Simulation summary

At the r2SCAN on HSE06 geometries level, W_Zr in baddeleyite (zirconia) (charge -1, spin 3/2, about C1 symmetry, nucleus: Zr with 7 O at 2.05 to 2.27 Å, 3.18 Å from the atom with the most spin) shows a net spin on the atom (in its Voronoi cell) of 0.012 electrons.

At the HSE06 hybrid DFT level, W_Si in Si (silicon) (charge -1, spin 1/2, about D2d symmetry, nucleus: Si with 4 Si at 2.35 to 2.36 Å, 4.52 Å from the atom with the most spin, mean of 8 alike) shows a net spin on the atom (in its Voronoi cell) of 0.001 electrons.

According to DD-PBE0 on HSE06 geometries, the (C_Si–Hf_Si) defect complex in β-silicon nitride (P63/m) (charge -3, spin 1/2, about C1 symmetry, nucleus: Si with 4 N at 1.70 to 1.74 Å, 2.6 Å from the atom with the most spin) has a net spin on the atom (in its Voronoi cell) of 0.021 electrons.

According to PBEsol on HSE06 geometries, Na on In's site in zinc-blende InP (F-43m) (charge -1, spin 1/2, about C3v symmetry, nucleus: P with 4 In at 2.56 Å, 3.86 Å from the atom with the most spin, mean of 3 alike) has a net spin on the atom (in its Voronoi cell) of 0.049 electrons.

At the PBEsol on HSE06 geometries level, Pb_Hf in monoclinic hafnium oxide (P21/c) (charge +1, spin 1/2, about C1 symmetry, nucleus: Hf with 7 O at 2.04 to 2.21 Å, 2.14 Å from the atom with the most spin) shows a net spin on the atom (in its Voronoi cell) of -0.009 electrons.

According to DD-PBE0 on HSE06 geometries, La on Hf's site next to La on Zr's site in HfZrO4 (Pc) (polar orthorhombic phase, Hf and Zr in alternate (001) planes, charge -1, spin 1/2, about C1 symmetry, nucleus: Hf with 7 O at 1.99 to 2.23 Å, 2.21 Å from the atom with the most spin) (remark: this charge is never the stable one; the defect's images may have set the spin's place) has a net spin on the atom (in its Voronoi cell) of -0.017 electrons.

At the r2SCAN on HSE06 geometries level, S on O's site next to a vacancy of O in α-quartz SiO2 (P3221) (charge -1, spin 1/2, about C1 symmetry, nucleus: Si with 3 O at 1.62 to 1.63 Å and 1 S at 2.07 Å, 3.59 Å from the atom with the most spin) (remark: a lower, rearranged state exists) shows a net spin on the atom (in its Voronoi cell) of 0.010 electrons.

At the DD-PBE0 on HSE06 geometries level, Mn_Si in zinc-blende Si0.5Ge0.5 (F-43m) (an ordered alloy, charge -2, spin 5/2, about Td symmetry, nucleus: Si with 4 Ge at 2.37 to 2.41 Å, 3.94 Å from the atom with the most spin, mean of 12 alike) shows a net spin on the atom (in its Voronoi cell) of 0.019 electrons.

According to DD-PBE0 on HSE06 geometries, Hf on Y's site next to a vacancy of Y in cubic Y2O3 (Ia-3) (charge -1, spin 1/2, on the Y site with 6 O at a mean 2.28 Å and the Y site with 6 O at a mean 2.28 Å, about C1 symmetry, nucleus: Hf with 6 O at 1.98 to 2.27 Å, part of the defect, 5.67 Å from the atom with the most spin) (remark: this charge is never the stable one) has a net spin on the atom (in its Voronoi cell) of 0.000 electrons.

According to HSE06 hybrid DFT, Ga on As's site next to S on As's site in zinc-blende GaAs (F-43m) (charge 0, spin 1/2, about C1 symmetry, nucleus: Ga with 1 Ga at 2.43 Å and 3 As at 2.46 to 2.51 Å, 2.43 Å from the atom with the most spin) (remark: sensitive to the k-mesh) has a net spin on the atom (in its Voronoi cell) of 0.067 electrons, a net s spin on the atom (in its PAW sphere) of 0.013 electrons, a net p spin on the atom (in its PAW sphere) of 0.045 electrons and a net d spin on the atom (in its PAW sphere) of 0.007 electrons.

According to DD-PBE0 on HSE06 geometries, the (Si_C–F_i) defect complex in 4H-silicon carbide (4H polytype, charge 0, spin 1/2, on the hexagonal site of C, about Cs symmetry, nucleus: Si with 1 F at 1.90 Å and 4 Si at 2.18 to 2.24 Å, part of the defect and with the most spin) (remark: this charge is never the stable one) has a net spin on the atom (in its Voronoi cell) of 0.227 electrons.

According to PBEsol on HSE06 geometries, the (Ca_Ga–Hf_Ga) defect complex in beta-gallium oxide (charge +1, spin 1/2, on the Ga site with 6 O at a mean 2.00 Å and the Ga site with 6 O at a mean 2.00 Å, about C1 symmetry, nucleus: Hf with 6 O at 1.96 to 2.16 Å, part of the defect, 5.16 Å from the atom with the most spin) has a net spin on the atom (in its Voronoi cell) of 0.000 electrons.

According to PBEsol on HSE06 geometries, the (Hf_La–V_La) defect complex in hexagonal lanthanum oxide (charge -3, spin 1/2, about C1 symmetry, nucleus: La with 7 O at 2.32 to 2.76 Å, 3.86 Å from the atom with the most spin) (remark: not fully relaxed; probably depends on the cell's size) has a net spin on the atom (in its Voronoi cell) of 0.008 electrons.

At the r2SCAN on HSE06 geometries level, Cr_Ga in GaP (gallium phosphide) (charge -2, spin 5/2, about Td symmetry, nucleus: P with 4 Ga at 2.35 to 2.36 Å, 9.74 Å from the atom with the most spin, mean of 12 alike) shows a net spin on the atom (in its Voronoi cell) of 0.003 electrons.

At the r2SCAN on HSE06 geometries level, Re on Al's site in wurtzite AlN (P63mc) (charge +2, spin 1, about C3v symmetry, nucleus: Re with 4 N at 1.91 to 1.97 Å, part of the defect and with the most spin) shows a net spin on the atom (in its Voronoi cell) of 1.355 electrons.

According to r2SCAN on HSE06 geometries, Ag_C in cubic diamond (carbon) (charge +1, spin 1, about C3v symmetry, nucleus: C with 4 C at 1.52 to 1.55 Å, 2.27 Å from the atom with the most spin, mean of 6 alike) has a net spin on the atom (in its Voronoi cell) of 0.037 electrons.